Within r2SCAN+rVV10, monoclinic In₃Se₂S₂ (C2/m, No. 12) is found to have a density ρ of 5.33 g/cm³, a decomposition energy ΔE_d (compound minus competing phases) of 66 meV atom⁻¹ and a cohesive energy per atom of 3.43 eV/atom.
tetragonal silver gallium telluride (I4̄2d, No. 122) was studied in r2SCAN+rVV10, where its density ρ equals 5.95 g/cm³, its decomposition energy ΔE_d (compound minus competing phases) equals -27 meV atom⁻¹ and its cohesive energy per atom equals 3.09 eV/atom. Experimentally, it has a density of 6.08 g/cm³ (chalcopyrite, 298 K) and a cohesive energy of 2.81 eV per atom (mass spectrometry).
orthorhombic Ca₃Mo₂O₇ (Cmc2₁, No. 36) was studied in r2SCAN, where its density ρ equals 4.67 g/cm³, its decomposition energy ΔE_d (compound minus competing phases) equals 44 meV atom⁻¹ and its cohesive energy per atom equals 5.82 eV/atom.
Within r2SCAN, cubic NbNi₄Au (F4̄3m, No. 216) is found to have a density ρ of 11.64 g/cm³, a decomposition energy ΔE_d (compound minus competing phases) of -33 meV atom⁻¹ and a Fermi-level density of states of 0.60 per eV per atom.
tetragonal Zr₂TcIn (P4/mmm, No. 123) was studied in r2SCAN, where its density ρ equals 8.23 g/cm³, its decomposition energy ΔE_d (compound minus competing phases) equals -8 meV atom⁻¹, its cohesive energy per atom equals 5.47 eV/atom and its Fermi-level density of states equals 0.26 per eV per atom.
Within r2SCAN, wurtz-stannite AgCd₂GaS₄ is found to have a density ρ of 4.70 g/cm³, a decomposition energy ΔE_d (compound minus competing phases) of -1 meV atom⁻¹ and a cohesive energy per atom of 3.17 eV/atom. Measurements on it find a density of 4.726 g/cm³ (orthorhombic, X-ray density).
ScTi3N4 (R-3m) was studied in r2SCAN, where its density ρ equals 5.14 g/cm³, its decomposition energy ΔE_d (compound minus competing phases) equals 3 meV atom⁻¹, its cohesive energy per atom equals 6.66 eV/atom and its Fermi-level density of states equals 0.34 per eV per atom.
hexagonal La₃ZrSb₅ (P6₃/mcm, No. 193) was studied in r2SCAN+rVV10, where its density ρ equals 7.24 g/cm³, its decomposition energy ΔE_d (compound minus competing phases) equals -16 meV atom⁻¹, its cohesive energy per atom equals 4.88 eV/atom and its Fermi-level density of states equals 0.35 per eV per atom.
Within r2SCAN+rVV10, wurtzite cadmium selenide (P6₃mc, No. 186) is found to have a density ρ of 5.59 g/cm³, a decomposition energy ΔE_d (compound minus competing phases) of -376 meV atom⁻¹ and a cohesive energy per atom of 2.74 eV/atom. In the lab, CdSe (P63mc) shows a density of 5.66 g/cm³ (cadmoselite, wurtzite type, X-ray density) and a cohesive energy of 484 kJ/mol (heats of formation).
Within r2SCAN, cubic Ti₂ReRh (Fm3̄m, No. 225) is found to have a density ρ of 10.82 g/cm³, a decomposition energy ΔE_d (compound minus competing phases) of 27 meV atom⁻¹, a cohesive energy per atom of 6.31 eV/atom and a Fermi-level density of states of 0.26 per eV per atom.
trigonal BaCoO₂ (P3₁21, No. 152) was studied in r2SCAN+U, where its density ρ equals 5.63 g/cm³ and its decomposition energy ΔE_d (compound minus competing phases) equals -2 meV atom⁻¹.
Within r2SCAN+U, orthorhombic Ca₃FeSi₂O₈ (Pmc2₁, No. 26) is found to have a density ρ of 3.32 g/cm³ and a decomposition energy ΔE_d (compound minus competing phases) of 47 meV atom⁻¹.
Within r2SCAN, mullite-type BiMn₂O₅ is found to have a density ρ of 7.17 g/cm³, a decomposition energy ΔE_d (compound minus competing phases) of -62 meV atom⁻¹ and a cohesive energy per atom of 4.74 eV/atom. In the lab, it shows a density of 7.121 g/cm³ (X-ray density).
Within r2SCAN+rVV10, tetragonal SrBiS₂F (P4/nmm, No. 129) is found to have a density ρ of 5.58 g/cm³, a decomposition energy ΔE_d (compound minus competing phases) of -6 meV atom⁻¹ and a cohesive energy per atom of 4.31 eV/atom.
Within r2SCAN+rVV10, tetragonal protactinium diantimonide (P4/nmm, No. 129) is found to have a density ρ of 9.72 g/cm³, a decomposition energy ΔE_d (compound minus competing phases) of -122 meV atom⁻¹, a cohesive energy per atom of 4.78 eV/atom and a Fermi-level density of states of 0.78 per eV per atom.
orthorhombic FeTi₆N₄ (Cmcm, No. 63) was studied in r2SCAN+rVV10, where its density ρ equals 5.59 g/cm³, its decomposition energy ΔE_d (compound minus competing phases) equals 40 meV atom⁻¹, its cohesive energy per atom equals 6.43 eV/atom and its Fermi-level density of states equals 0.43 per eV per atom.
Within r2SCAN, cubic Zr₃SiO₈ (P4̄3m, No. 215) is found to have a density ρ of 5.61 g/cm³, a decomposition energy ΔE_d (compound minus competing phases) of 53 meV atom⁻¹ and a cohesive energy per atom of 7.23 eV/atom.
Ho6ErS8 (Fm-3m) was studied in r2SCAN, where its density ρ equals 7.20 g/cm³, its decomposition energy ΔE_d (compound minus competing phases) equals -2 meV atom⁻¹ and its Fermi-level density of states equals 0.30 per eV per atom.
Within r2SCAN, Sr2Mg2Zn15 (R-3m) is found to have a density ρ of 6.14 g/cm³, a decomposition energy ΔE_d (compound minus competing phases) of 35 meV atom⁻¹, a cohesive energy per atom of 1.72 eV/atom and a Fermi-level density of states of 0.37 per eV per atom.
orthorhombic Ag₂GeTe₂Se (Imm2, No. 44) was studied in r2SCAN+rVV10, where its density ρ equals 5.99 g/cm³, its decomposition energy ΔE_d (compound minus competing phases) equals 58 meV atom⁻¹, its cohesive energy per atom equals 3.09 eV/atom and its Fermi-level density of states equals 0.20 per eV per atom.
GeSi7O16 (P3121) was studied in r2SCAN, where its density ρ equals 2.86 g/cm³, its decomposition energy ΔE_d (compound minus competing phases) equals 13 meV atom⁻¹ and its cohesive energy per atom equals 6.28 eV/atom.
orthorhombic BaY₂Se₄ (Pnma, No. 62) was studied in r2SCAN+rVV10, where its density ρ equals 5.21 g/cm³, its decomposition energy ΔE_d (compound minus competing phases) equals -73 meV atom⁻¹ and its cohesive energy per atom equals 5.43 eV/atom. As measured, it has a density of 5.23 g/cm³ (CaFe2O4 type, pycnometric).
monoclinic Mg₃SeS₂ (Cc, No. 9) was studied in r2SCAN+rVV10, where its density ρ equals 2.53 g/cm³, its decomposition energy ΔE_d (compound minus competing phases) equals 50 meV atom⁻¹ and its cohesive energy per atom equals 3.96 eV/atom.
Within r2SCAN, orthorhombic Nb₄SiC₂ (Cmcm, No. 63) is found to have a density ρ of 7.37 g/cm³, a decomposition energy ΔE_d (compound minus competing phases) of 51 meV atom⁻¹, a cohesive energy per atom of 7.18 eV/atom and a Fermi-level density of states of 0.36 per eV per atom.
Within r2SCAN+rVV10, monoclinic CaY₂Te₄ (P2/m, No. 10) is found to have a density ρ of 5.06 g/cm³, a decomposition energy ΔE_d (compound minus competing phases) of 13 meV atom⁻¹ and a cohesive energy per atom of 4.73 eV/atom.
monoclinic LiLa₂TaO₆ (P2₁/c, No. 14) was studied in r2SCAN, where its density ρ equals 7.21 g/cm³, its decomposition energy ΔE_d (compound minus competing phases) equals 3 meV atom⁻¹ and its cohesive energy per atom equals 6.84 eV/atom.
Within r2SCAN, Ca3MnO4 (R-3m) is found to have a density ρ of 3.83 g/cm³, a decomposition energy ΔE_d (compound minus competing phases) of 32 meV atom⁻¹ and a cohesive energy per atom of 5.47 eV/atom.
Rb2InGe4As7 (Cm) was studied in r2SCAN, where its density ρ equals 4.54 g/cm³, its decomposition energy ΔE_d (compound minus competing phases) equals 37 meV atom⁻¹, its cohesive energy per atom equals 3.09 eV/atom and its Fermi-level density of states equals 0.08 per eV per atom.
Within r2SCAN+rVV10, trigonal praseodymium oxysulfide (P3̄m1, No. 164) is found to have a density ρ of 6.04 g/cm³ and a decomposition energy ΔE_d (compound minus competing phases) of -127 meV atom⁻¹. In experiments on it, the density is 6.21 g/cm³ (293 K).
Within r2SCAN+rVV10, hexagonal Ba₃Sr₃Bi₂N₂ (P6₃/mmc, No. 194) is found to have a density ρ of 6.06 g/cm³, a decomposition energy ΔE_d (compound minus competing phases) of 11 meV atom⁻¹ and a cohesive energy per atom of 3.81 eV/atom.
Within r2SCAN, tetragonal SrHgCl₄ (I4₁/a, No. 88) is found to have a density ρ of 4.29 g/cm³, a decomposition energy ΔE_d (compound minus competing phases) of 18 meV atom⁻¹ and a cohesive energy per atom of 3.03 eV/atom.
Within r2SCAN, orthorhombic HfVMo (Imma, No. 74) is found to have a density ρ of 10.62 g/cm³, a decomposition energy ΔE_d (compound minus competing phases) of -15 meV atom⁻¹, a cohesive energy per atom of 5.70 eV/atom and a Fermi-level density of states of 1.11 per eV per atom.